Computed values

We ran r2SCAN on a (102)-oriented tetragonal thallium fluoride surface [P4/nmm] and found that its surface energy per unit area is 0.14 J/m². When a (111)-oriented La3GaO surface [Pm-3m] is calculated with r2SCAN (remark: perhaps lowered by a distortion), the surface energy per unit area is 0.96 J/m².